compound; symmetry; theory; result
tetragonal Mn4ZrSi2; P42/mnm; r²SCAN; "mean Bader basin volume (Zr) 14.4 Å³; mean Bader basin volume (Mn) 12.4 Å³; mean Bader basin volume (Si) 17.6 Å³"
BaAcBiO4; Imma; r²SCAN; "mean Bader basin volume (Ba) 30.3 Å³; mean Bader basin volume (Bi) 19.4 Å³; mean Bader basin volume (Ac) 22.9 Å³; mean Bader basin volume (O) 18.3 Å³"
orthorhombic PdNi3N; Cmmm; r²SCAN; "mean Bader basin volume (Ni) 9.9 Å³; mean Bader basin volume (Pd) 16.2 Å³; mean Bader basin volume (N) 7.6 Å³"
monoclinic Mg2Ra3As4; C2/m; r2SCAN+rVV10; "mean Bader basin volume (Ra) 32.5 Å³; mean Bader basin volume (Mg) 7.5 Å³; mean Bader basin volume (As) 42.0 Å³"
trigonal MnLiIO6; P312; r²SCAN; "mean Bader basin volume (Li) 3.6 Å³; mean Bader basin volume (Mn) 6.7 Å³; mean Bader basin volume (I) 8.5 Å³; mean Bader basin volume (O) 13.6 Å³"
monoclinic Zn2Au2Cu3; C2/m; r²SCAN; "mean Bader basin volume (Cu) 12.3 Å³; mean Bader basin volume (Au) 18.6 Å³; mean Bader basin volume (Zn) 11.7 Å³"
orthorhombic Ag5Mg; Amm2; r²SCAN; "mean Bader basin volume (Mg) 6.4 Å³; mean Bader basin volume (Ag) 19.7 Å³"
tetragonal In4Mg3; I4/mmm; r²SCAN; "mean Bader basin volume (Mg) 9.4 Å³; mean Bader basin volume (In) 34.9 Å³"
CsLi2I3; Cmcm; r2SCAN+rVV10; "mean Bader basin volume (Cs) 43.0 Å³; mean Bader basin volume (Li) 3.9 Å³; mean Bader basin volume (I) 57.9 Å³"
ThRu2B2; Fddd; r²SCAN; "mean Bader basin volume (Th) 21.3 Å³; mean Bader basin volume (Ru) 17.0 Å³; mean Bader basin volume (B) 9.5 Å³"
monoclinic Cs2SiTeSe2; C2/m; r2SCAN+rVV10; "mean Bader basin volume (Cs) 40.5 Å³; mean Bader basin volume (Si) 11.1 Å³; mean Bader basin volume (Te) 54.0 Å³; mean Bader basin volume (Se) 42.5 Å³"
Cs2CaZn2O4; C2/m; r²SCAN; "mean Bader basin volume (Cs) 30.3 Å³; mean Bader basin volume (Ca) 11.9 Å³; mean Bader basin volume (Zn) 10.9 Å³; mean Bader basin volume (O) 15.9 Å³"
Sc4ZrN4; I4/m; r²SCAN; "mean Bader basin volume (Sc) 9.8 Å³; mean Bader basin volume (Zr) 20.3 Å³; mean Bader basin volume (N) 14.2 Å³"
tetragonal Rh4NiLa2Sb3; P-4m2; r²SCAN; "mean Bader basin volume (La) 21.8 Å³; mean Bader basin volume (Ni) 14.4 Å³; mean Bader basin volume (Rh) 20.7 Å³; mean Bader basin volume (Sb) 21.7 Å³"
orthorhombic BiTi5; Cmmm; r²SCAN; "mean Bader basin volume (Ti) 15.7 Å³; mean Bader basin volume (Bi) 31.1 Å³"
monoclinic CuCaBa2Sb2F14; C2/c; r2SCAN+U; "mean Bader basin volume (Ba) 24.6 Å³; mean Bader basin volume (Ca) 11.7 Å³; mean Bader basin volume (Cu) 10.2 Å³; mean Bader basin volume (Sb) 16.5 Å³; mean Bader basin volume (F) 14.6 Å³"
ZnSnAs2; P-4m2; r2SCAN+rVV10; "mean Bader basin volume (Zn) 16.0 Å³; mean Bader basin volume (Sn) 24.6 Å³; mean Bader basin volume (As) 29.6 Å³"
tetragonal Ga2La3Ge3; I4cm; r²SCAN; "mean Bader basin volume (La) 23.2 Å³; mean Bader basin volume (Ga) 22.3 Å³; mean Bader basin volume (Ge) 27.4 Å³"
rhombohedral RhIn3Na3O8; R-3m; r²SCAN; "mean Bader basin volume (Na) 8.1 Å³; mean Bader basin volume (In) 12.2 Å³; mean Bader basin volume (Rh) 11.1 Å³; mean Bader basin volume (O) 14.9 Å³"
trigonal CeTlCsBr6; P-31c; r2SCAN+rVV10; "mean Bader basin volume (Cs) 39.8 Å³; mean Bader basin volume (Tl) 33.3 Å³; mean Bader basin volume (Ce) 18.8 Å³; mean Bader basin volume (Br) 43.1 Å³"
tetragonal SnPt6Mn; P4/mmm; r²SCAN; "mean Bader basin volume (Mn) 9.7 Å³; mean Bader basin volume (Pt) 17.0 Å³; mean Bader basin volume (Sn) 13.4 Å³"
Mo4Rh2Ir3; C2/m; r²SCAN; "mean Bader basin volume (Mo) 12.9 Å³; mean Bader basin volume (Rh) 14.7 Å³; mean Bader basin volume (Ir) 16.9 Å³"
CH4N8O4; Pc; r2SCAN+rVV10; "mean Bader basin volume (C) 5.1 Å³; mean Bader basin volume (H) 2.1 Å³; mean Bader basin volume (O) 14.4 Å³; mean Bader basin volume (N) 11.7 Å³"
Rh2NiGa; P4/mmm; r²SCAN; "mean Bader basin volume (Rh) 15.5 Å³; mean Bader basin volume (Ni) 10.4 Å³; mean Bader basin volume (Ga) 10.5 Å³"